crystal; symmetry; functional; result
Y8CoCu2; C2/m; r²SCAN; "mean Bader basin volume (Y) 21.8 Å³; mean Bader basin volume (Co) 39.6 Å³; mean Bader basin volume (Cu) 35.3 Å³"
Ni₂MnS₆; C2/m; r2SCAN+rVV10; "mean Bader basin volume (Ni) 8.9 Å³; mean Bader basin volume (Mn) 8.8 Å³; mean Bader basin volume (S) 22.0 Å³"
YNiGa; P-62m; r²SCAN; "mean Bader basin volume (Y) 15.1 Å³; mean Bader basin volume (Ni) 18.7 Å³; mean Bader basin volume (Ga) 19.1 Å³"
ScHfAu₆; C2/m; r²SCAN; "mean Bader basin volume (Sc) 10.3 Å³; mean Bader basin volume (Hf) 12.8 Å³; mean Bader basin volume (Au) 20.2 Å³"